Computed values

According to HSE06+D3(BJ), VNIF3 (P-1) has a computed lowest direct bandgap of 2.909 eV, a G_H of 7.90 GPa, a Young's modulus (Voigt–Reuss–Hill average) of 20.56 GPa and a VRH Poisson's ratio of 0.301. At the HSE level, Ga2AlBP4 (P3m1) (remark: without LO-TO splitting) shows a highest-frequency Γ mode without LO–TO splitting of 711 cm^-1.